[r2SCAN] diamond cubic elemental silicon, defect pair of Co in an interstitial position and substitutional B, charge 0, C3v symmetry, atom: the defect's B, with 4 Si and 1 Co as neighbours: on-site force constant (stiffest axis, with all other atoms held) = 15.3 eV/Å², on-site force constant (middle axis, with all other atoms held) = 8.75 eV/Å², on-site force constant (softest axis, with all other atoms held) = 8.75 eV/Å²
[r2SCAN] wurtzite gallium(III) nitride, defect pair of substitutional P on the N site and substitutional Mn on the Ga site, charge +2, C3v symmetry, atom: the defect's P, with 1 Mn and 3 Ga as neighbours: on-site force constant (stiffest axis, with all other atoms held) = 19.5 eV/Å², on-site force constant (middle axis, with all other atoms held) = 16.9 eV/Å², on-site force constant (softest axis, with all other atoms held) = 16.8 eV/Å²
[r2SCAN] zinc-blende gallium(III) arsenide (space group F-43m), defect pair of H in an interstitial position and substitutional B on the Ga site, charge -1, C3v symmetry, atom: the defect's H, with 1 B as neighbours: on-site force constant (stiffest axis, with all other atoms held) = 20.6 eV/Å², on-site force constant (middle axis, with all other atoms held) = 3.60 eV/Å², on-site force constant (softest axis, with all other atoms held) = 3.60 eV/Å², harmonic zero-point energy with H less that with D = 77 meV
[r2SCAN] C (space group Fd-3m), B on C's site next to O on C's site, charge -2, C1 symmetry, atom: the defect's B, with 1 O and 3 C as neighbours: on-site force constant (stiffest axis, with all other atoms held) = 42.6 eV/Å², on-site force constant (middle axis, with all other atoms held) = 38.9 eV/Å², on-site force constant (softest axis, with all other atoms held) = 36.9 eV/Å²
[r2SCAN] 4H-carborundum, defect pair of substitutional vanadium on the Si site and substitutional P on the C site, 4H polytype, charge +2, C3v symmetry, atom: the defect's P, with 3 Si and 1 V as neighbours: on-site force constant (stiffest axis, with all other atoms held) = 22.8 eV/Å², on-site force constant (middle axis, with all other atoms held) = 22.5 eV/Å², on-site force constant (softest axis, with all other atoms held) = 20.2 eV/Å²
[r2SCAN] wurtzite aluminium nitride, defect pair of substitutional Si on the Al site and substitutional Be on the Al site, charge 0, C1 symmetry, atom: the defect's Be, with 4 N as neighbours: on-site force constant (stiffest axis, with all other atoms held) = 10.8 eV/Å², on-site force constant (middle axis, with all other atoms held) = 10.4 eV/Å², on-site force constant (softest axis, with all other atoms held) = 6.74 eV/Å²
[r2SCAN] magnesia (space group Fm-3m), defect pair of substitutional F on the O site and substitutional B on the Mg site, charge -1, C1 but nearly Cs symmetry, atom: the defect's B, with 1 O and 3 Mg as neighbours: on-site force constant (stiffest axis, with all other atoms held) = 23.9 eV/Å², on-site force constant (middle axis, with all other atoms held) = 9.05 eV/Å², on-site force constant (softest axis, with all other atoms held) = 7.37 eV/Å²
[r2SCAN] alpha-Al2O3 (space group R-3c), C on O's site next to Ga on Al's site, charge +3, C1 symmetry, atom: the defect's C, with 2 O, 1 Ga and 2 Al as neighbours: on-site force constant (stiffest axis, with all other atoms held) = 35.8 eV/Å², on-site force constant (middle axis, with all other atoms held) = 26.7 eV/Å², on-site force constant (softest axis, with all other atoms held) = 14.9 eV/Å²